Crystal; Method; Remark; Relative energy of the surface-bond-cleaving geometry versus the lowest-lying intact geometry [eV]
a 4-atom Fe cluster on α-cristobalite SiO2(101) with 4.9 F per nm²; r2SCAN+rVV10; "this method missed its lab check; reactions weren't searched for, so a lower one may exist"; -0.62
Mo_4/θ-TaN(0001) with 1 ML NH occupying the next N sites; DFT-PBEsol; "an idealized termination; the same calculation in r2SCAN+rVV10 missed its lab check; reactions weren't searched for, so a lower one may exist"; -4.86
2-atom Re cluster on the bare GaAs(110) surface; r2SCAN+rVV10; "this method missed its lab check; reactions weren't searched for, so a lower one may exist"; -1.05
Al_n cluster (n = 5) adsorbed on a 1T-phase SnS₂ monolayer; r2SCAN+rVV10; "this method missed its lab check; reactions weren't searched for, so a lower one may exist"; -6.96
a 5-atom Fe cluster on Si(111), with one CH3 on each top Si atom; r2SCAN+rVV10; "this method missed its lab check; reactions weren't searched for, so a lower one may exist"; 0.12
Pd 5-atom cluster supported on TiN(111) with a complete F layer occupying the next layer of N sites; r2SCAN+rVV10; "an idealized termination; this method missed its lab check; reactions weren't searched for, so a lower one may exist"; -0.60